Formula, Case, Functional, Remark, Thermodynamic threshold energy at 0 K [eV]
dissociative electron attachment to gas-phase TiI producing Ti⁻ and I, -, B2GP-PLYP-D3(BJ)//ωB97X-D3(BJ), "not checked against measurements; includes a large, rough spin-orbit shift", 3.04
gas-phase dissociative electron attachment e⁻ + Me2CO → CH3CO⁻ + CH3, parent molecule: acetone, PBE0-D3(BJ)//ωB97X-D3(BJ), not checked against measurements, 3.27
the gas-phase dissociative ionization e⁻ + C2F5CN → CF2CN⁺ + CF3 + 2 e⁻, parent molecule: pentafluoropropionitrile, r²SCAN-D4//ωB97X-D3(BJ), -, 12.85
gas-phase ion-pair formation e⁻ + MoOCl(OEt) → MoOCl⁻ + OEt⁺ (rearranged) + e⁻, -, r²SCAN-D4//ωB97X-D3(BJ), not checked against measurements; a ground state's spin is unsure, 9.19
gas-phase dissociative ionization e⁻ + SnMe2(CF3) → SnMe(CF3)⁺ + CH3 + 2 e⁻, -, PBE0-D3(BJ)//ωB97X-D3(BJ), not checked against measurements, 10.02
the gas-phase dissociative ionization e⁻ + SbH2(OMe) → SbH2⁺ + OCH3 + 2 e⁻, -, ωB97M-V//ωB97X-D3(BJ), not checked against measurements, 11.29
gas-phase dissociative ionization e⁻ + SeH(SiMe3) → SeH + SiMe3⁺ + 2 e⁻, -, r²SCAN-D4//ωB97X-D3(BJ), not checked against measurements, 9.71
gas-phase dissociative electron attachment e⁻ + MoCpCl(CO)3 → MoCl(CO)3⁻ + Cp, -, B2GP-PLYP-D3(BJ)//ωB97X-D3(BJ), not checked against measurements, -0.04